Calculated properties

Ge3SiO8 in R-3, +1.2% (0001) biaxial strain / rigid-ion Morse (force field) / ΔE vs. the undeformed cell 3.868 meV/atom / average in-plane normal stress (+ tensile, − compressive) 5.851 GPa